We ran r²SCAN+U on orthorhombic La4Ni3O10 in Cmce, no. 64 and found that its electrons per atom (filled shells, La 5d) is 1.1, its band centre from the Fermi level (filled shells, La 5d) is -3.43 eV, its electrons per atom (filled shells, La 4f) is 0.2, its band centre from the Fermi level (filled shells, La 4f) is -2.56 eV, its electrons per atom (filled shells, Ni 3d) is 8.1 and its band centre from the Fermi level (filled shells, Ni 3d) is -3.80 eV.